First-principles data

hydroxylated (101) surface of α-cristobalite SiO₂, 4.9 OH nm⁻², all single silanols, reaction O-SiCl3* + H2O → O-SiCl2(OH)* + HCl (co-reactant's ligand exchange; following O-H* + SiCl4 → O-SiCl3* + HCl; the grafted Si is bonded to one O of the surface), slab model with a 1.63 nm² lateral cell by ωB97M-V//r2SCAN+rVV10 with a CCSD(T) cluster correction (remark: not checked against measurements) → adsorption energy before reaction (negative if bound) -0.68 eV, reaction energy (from the separated reactants to the separated products) -0.34 eV, reaction energy (from the separated reactants to the adsorbed products, before desorption) -0.80 eV, desorption energy of the gaseous product 0.45 eV
W_4/NH-TiN(111) (full NH layer on the next N sites), lowest total energy among the structures sampled, no cluster-surface reaction by DFT (PBEsol) (remark: the same calculation in r2SCAN+rVV10 missed its lab check; a larger cell may hold a lower, longer shape; rests on an intact structure that is metastable against reacting with the surface; an idealized termination) → binding energy per atom against isolated adatoms (positive if bound) 1.00 eV, energy to detach one atom as an isolated adatom 2.59 eV, energy per atom relative to the bulk metal 2.67 eV, binding energy per atom against free atoms (positive if bound) 6.48 eV, energy to split into adsorbed clusters of 2 and 2 atoms 2.64 eV
polar orthorhombic (Pca21) ZrO2 with Sc on 12.5% of the cation sites and Nb on 12.5% of the cation sites, stress-free, one quasi-random Zr24Sc4Nb4O64 cell, lowest unconstrained path found for polarization reversal in 32 formula units by DFT-LDA (remark: not checked against measurements) → switching barrier 35.2 meV per formula unit
bare silicon (001) surface with a 2×1 reconstruction, band of the bend of SiH bonded to three Si (2 modes per cell) at the reacting site after the step SbH3(g) → SbH2* + H* (at the two atoms of one dimer (bare Si and bare Si)), computational cell 2.4 nm² in area by r2SCAN+rVV10 (remark: the product may have lower forms) → harmonic wavenumber (intensity-weighted mean) 624 cm-1, harmonic wavenumber with D in place of H 460 cm-1
NH₂⁻ formation from Hf(NH₂)₃ by gas-phase DEA with loss of neutral Hf(NH₂)₂ by ωB97M-V//ωB97X-D3(BJ) (remark: not checked against measurements; the spin-orbit correction may lower a closed shell slightly too much) → thermochemical threshold energy at 0 K 3.58 eV
Mo (bcc) grain boundary (Σ3, twist, (110) plane) with Zr solute, one solute per 0.84 nm² of boundary area by DFT (PBEsol) (remark: the same calculation in r2SCAN missed its lab check) → segregation energy from a substitutional site in bulk Mo (negative if bound) (most stable site) 0.04 eV
Ta(NMe2)5 adsorbed on Ru(0001), with a quarter layer of O in hcp hollows (2×2), molecular adsorption, coverage 0.99 nm⁻² by rev-vdW-DF2 → shortest bond from adsorbate H to surface Ru 1.97 Å
Pt(111) + 11.2 Br/nm² (adsorbed on the bare surface), periodic surface cell, 0.80 nm² in area by r2SCAN+rVV10 (remark: a rebuilt layer, which a real surface needn't reach; r2SCAN+rVV10's magnetism here may be an artefact) → mean Bader charge (added Br bonded to 2 Pt) -0.16 e, mean Br-Pt bond length (added Br bonded to 2 Pt) 2.517 Å
amorphous HfO2 with 6.7 OH per nm², reaction OH* + FC6H4NH2 → C6H5FN* + H2O, 1.19 nm² cell, gas at 10 Pa by transition-state theory on rev-vdW-DF2//r2SCAN+rVV10 (remark: not checked against measurements; one patch of a glass that a learned potential made) → Arrhenius activation energy of desorption of the gaseous product (250 °C) 0.77 eV, log10 of the rate constant of desorption of the gaseous product in s⁻¹ (250 °C) 9.4
amorphous InGaZnO4 of low density (4.75 g/cm³), O atom (neighbours Ga at 1.86 Å (which has 4 O), Ga at 1.88 Å (4 O), In at 2.16 Å (5 O)), defect-free, quenched sample 2, 1 eV broadening, energy scale calibrated to ZnO's measured peak by r2SCAN with a full core hole (remark: such values missed their lab check; a learned potential made the glass) → onset of the O K-edge absorption (where the cross-section reaches 0.25 Mb) 532.65 eV, centroid of the O K-edge absorption (over 528 to 548 eV) 538.45 eV, peak energy of the O K-edge absorption (1st of 2 peaks) 535.0 eV, peak energy of the O K-edge absorption (2nd of 2 peaks) 538.8 eV
Cl-doped amorphous Ga-Zn-O (one Cl_O, Ga:Zn = 1:5), O site with original O–Zn bond lengths of 1.96, 2.00, 2.02 and 2.03 Å, EF at the CBM, referenced to ½Cl₂ and ½O₂ by HISS (remark: a learned potential made the glass; not checked against measurements; one site in one model) → formation energy (charge +1) 1.70 eV
β-Si₃N₄ [P6₃/m], complex of substitutional B on the Si site and a N-site vacancy, net charge +1, electron spin 1/2, host N site with 3 bonds to Si averaging 1.73 Å, symmetry close to Cs by DD-PBE0 on HSE06 geometries (remark: this charge is never the stable one) → net spin on all the B atoms 0.02 electrons, net spin on all the N atoms 0.34 electrons, net spin on all the Si atoms 0.64 electrons
hydroxylated monoclinic ZrO₂(1̄11) surface (4.5 bridging OH/nm²), C atom (bonded to 2 O and C) of intact adsorbed acetic acid, adsorbate coverage of 0.75 per nm² by HSE06 ΔSCF on r2SCAN+rVV10 geometries (remark: its lab check passed, but had no case like this; at best metastable, as a reacted form is lower; a bond of the surface opens; less sure, as electrons probably drifted into a level that the hole pulls down) → core-level C 1s binding energy (from the vacuum level of the adsorbate-free surface, calibrated to one measured line) 294.08 eV
isolated neutral As–Pb diatomic system, head-on approach along the lowest potential curve found, at the stated c.m. energy by scalar-relativistic CCSD(T) (remark: not checked against measurements; lacks spin-orbit coupling, which matters here) → distance of closest approach (at 1 eV) 1.939 Å, distance of closest approach (at 3 eV) 1.851 Å, distance of closest approach (at 10 eV) 1.674 Å, distance of closest approach (at 30 eV) 1.452 Å, distance of closest approach (at 100 eV) 1.181 Å
decomposition of surface-bound SiH₂Cl to SiHCl* and H* on Ru/Si-terminated CsCl-type RuSi (110) by optB88-vdW//rev-vdW-DF2 (remark: the same calculation in rev-vdW-DF2 missed its lab check) → activation barrier from the adsorbed reactant 0.55 eV
sp²-bonded amorphous phase of BN, one Kr atom, most stable site in a single supercell, center 3.19 Å from the nearest unperturbed host atom, shortest guest–host distance d(Kr–B) = 3.19 Å by PBE0-D3(BJ) on r2SCAN+rVV10 geometries (remark: not checked against measurements; the glass is a bond-switching model) → solution energy (from the free gas, negative if bound) -0.37 eV
Rh(acac)(CO)2 adsorbed on Si-terminated MnP-type RhSi(011) (axes b < a < c), acac: acetylacetonate by RPBE//rev-vdW-DF2 (remark: the same calculation in rev-vdW-DF2 missed its lab check on binding energies) → harmonic free energy of adsorption at 10 Pa (200 °C) 0.51 eV, harmonic free energy of adsorption at 10 Pa (300 °C) 0.80 eV, harmonic free energy of adsorption at 10 Pa (400 °C) 1.09 eV
CH₃C(O)CHC(CH₂)O ligand transfer from adsorbed Co(CH₃C(O)CHC(CH₂)O)(acac) to the Co(0001) surface leaving adsorbed Co(acac), acac: acetylacetonate by r2SCAN+rVV10//rev-vdW-DF2 (remark: the same calculation in rev-vdW-DF2 missed its lab check; its magnetic state may differ from rev-vdW-DF2's; no saddle, and the path may rise further) → energy of the proposed path's top above the adsorbed reactant 0.29 eV
Zr₅CSb₃ [P6₃/mcm], structure optimized with r2SCAN by HSE06 hybrid DFT → ballistic conductance per area (across the (0001) plane) 0.337 ×10¹⁵ S/m², ballistic conductance per area (across the (10-10) plane) 0.225 ×10¹⁵ S/m², ballistic conductance per area (across the (11-20) plane) 0.228 ×10¹⁵ S/m², ballistic conductance per area (across the (10-11) plane) 0.306 ×10¹⁵ S/m²
unsupported (100) nanosheet of 6 cation layers taken from the θ polymorph of Al₂O₃ (C2/m), indexed on a 11.8 × 2.9 × 5.6 Å cell, 2×1 cell, with 1 × (O added as a peroxide) on each face per 33 Å² cell by r2SCAN+rVV10 (remark: not checked against measurements) → mean cation Bader charge in cation layer 1 (counted from the surface, mean of both faces) 2.50 e, mean cation Bader charge in cation layer 2 (counted from the surface, mean of both faces) 2.51 e, mean cation Bader charge in cation layer 3 (counted from the surface, mean of both faces) 2.51 e
H interstitial in amorphous In-Ga-Zn-O (In:Ga:Zn = 3:2:1), averaged over samples, EF at the CBM, relative to ½H₂ by DD-PBE0 (remark: a learned potential made the glass; not checked against measurements) → formation energy at the most stable site (charge +1) -0.78 eV, formation energy at the most stable site (charge -1, counting only the hydride at -1) 0.42 eV
decomposition of Al(CH₃CH(CH₂)CH₃)2F* to Al(CH₃CH(CH₂)CH₃)F* and CH₃CH(CH₂)CH₃* on the Al/Ni-terminated (110) surface of NiAl by harmonic transition-state theory on optB88-vdW//rev-vdW-DF2 (remark: the same calculation in rev-vdW-DF2 missed its lab check on barriers) → log10 of the forward rate constant in s⁻¹ (200 °C) 8.1, log10 of the forward rate constant in s⁻¹ (300 °C) 8.8, log10 of the forward rate constant in s⁻¹ (400 °C) 9.4, log10 of the backward rate constant in s⁻¹ (300 °C, per site at unit coverages) 11.3, log10 of the reaction probability per collision from the gas (300 °C) 0.0
zinc-blende GeSi, substitutional Sr on the Ge site by HSE06 hybrid DFT (remark: a further charge may be stable; a charge may not be stable) → lowest stable charge -2 e
gas-phase reaction SiI3N(CH3)2 → SiIN(CH3)2 + I2 by PBE0-D3(BJ) (remark: the same calculation in ωB97M-V missed its lab check on main-group barriers; the saddle lies below the separated products) → activation enthalpy at 298 K (one step) 256.1 kJ/mol, activation entropy at 298 K and 1 bar (one step) 8 J/(mol K)
formation of cyclo[CCHCH(O)CHCH]* and H* from cyclo[CH(O)CHCHCHCH]* on the W(110) facet by harmonic transition-state theory on optB88-vdW//rev-vdW-DF2 (remark: the same calculation in rev-vdW-DF2 missed its lab check on barriers) → log10 of the forward rate constant in s⁻¹ (200 °C) 5.4, log10 of the forward rate constant in s⁻¹ (300 °C) 6.7, log10 of the forward rate constant in s⁻¹ (400 °C) 7.7, log10 of the backward rate constant in s⁻¹ (300 °C, per site at unit coverages) 4.3
amorphous In-Ga-Zn oxide (In:Ga:Zn = 5:1:3), In atom (with a share of the trapped electrons; neighbours O at 2.15, 2.16, 2.35 and 2.35 Å; nearest metal Zn at 2.96 Å; 1.63 Å from the defect) at an O vacancy holding one H (charge -1; as H on metal; the missing O was bonded to 1 Ga and 2 Zn; nearest metals In at 1.6 Å, In at 1.8 Å, Zn at 1.9 Å, Zn at 3.5 Å and In at 3.6 Å) by r2SCAN meta-GGA (remark: a learned potential made the glass; it may ionize in a larger cell; metals trap two of the electrons, and in HSE06 such forms are almost never as stable as charge +1) → gain of s electrons in the atom's sphere (relative to the same atom without the defect) 0.15
polar orthorhombic Hf₀.₅Zr₀.₅O₂ (space group Pca2_1) with 6.25% of the cations replaced by Ge and 6.25% by Ti, fully relaxed (zero stress), one Hf₁₄Zr₁₄Ge₂Ti₂O₆₄ SQS realization, single ferroelectric domain, Voigt axes 1 ∥ long lattice vector and 3 ∥ P counted from fluorite by r2SCAN+rVV10 (remark: not checked against measurements) → elastic constant C11 270 GPa, elastic constant C22 377 GPa, elastic constant C33 382 GPa, elastic constant C23 126 GPa, elastic constant C13 74 GPa, elastic constant C12 102 GPa
O at the fcc Cu Σ7 (321)[1̄11] symmetric tilt GB, most favorable interstitial site, 1 solute per 0.96 nm² of boundary by r2SCAN meta-GGA (remark: this method missed its lab check) → segregation energy from an interstitial site in bulk Cu (negative if bound) -0.91 eV
gas-phase dissociative ionization e⁻ + FeCpCl(CO)2 → FeCl(CO)2⁺ + Cp + 2 e⁻ by B2GP-PLYP-D3(BJ)//ωB97X-D3(BJ) (remark: not checked against measurements) → thermochemical threshold energy at 0 K 11.02 eV
Ge(111), with one H on each top Ge atom, recoil ejection of GeH from the surface, kick along the outward normal to the group GeH as a whole, which has 3 Ge-Ge bonds to the surface and whose Ge lies 1.55 Å below the highest atom, 1.25 nm² cell at 0 K by r2SCAN molecular dynamics (remark: this method missed its lab check on differences between elements' cohesive energies) → threshold recoil energy 7.03 eV, ratio of the threshold recoil energy to the frozen-atom removal energy 1.25
missing O atom near the interface of amorphous Al₂O₃ with amorphous InGa₃Zn₂O₈, 1.2 Å into the amorphous Al2O3 from interface 1, total charge 0, reaction: the O vacancy + H2 → 2 H on its cations by r2SCAN+rVV10 + transition-state theory with a kT/h prefactor (remark: one path at one site in one model; not checked against measurements) → log10 of the zero-point-corrected forward rate per second (at 125 °C) 6.2, log10 of the zero-point-corrected forward rate per second (at 400 °C) 9.2
zinc-blende GaSb [F-43m], H on Sb's site, charge -2, H relaxed off the site, like an interstitial beside a vacancy by r2SCAN + T-matrix (remark: not checked against measurements; the defect's scattering is probably a little low; a weak resonance can come from the cell's size; rough, as an atom is too loosely held to be harmonic) → resonant phonon-scattering frequency 1.0 THz